{"formula": "TiCoGe", "sg": "#189", "case": "-2.4% uniaxial strain along [11-20]", "xc": "DFT-PBEsol", "density of electronic states g(E) within roughly 0.2 eV on either side of the Fermi level [states/eV per atom]": 0.766, "maximum local spin moment [μB]": 0.000, "energy difference ΔE with respect to the unstrained lattice [meV per atom]": 5.271, "uniaxial stress (tension positive) [GPa]": -5.428}
{"formula": "Cs2Cd2SnTe4", "sg": "#12", "case": "-1% uniaxial strain along [100]", "xc": "MACE-MPA-0 (machine-learned potential)", "energy difference ΔE with respect to the unstrained lattice [meV per atom]": 0.360, "uniaxial stress (tension positive) [GPa]": -0.291}
{"formula": "CoNiB2", "sg": "#38", "xc": "DFT (LDA)", "remark": "doubtful: it includes the strain energy of another functional's geometry", "formation energy per atom [eV atom⁻¹]": -0.36}
{"formula": "CdPbO3", "sg": "#148", "case": "on the lattice of CdSnO3", "xc": "SevenNet-0 (machine-learned potential)", "frequency of the lowest Γ-point optical mode (negative values denote imaginary frequencies) [cm-1]": 83.67}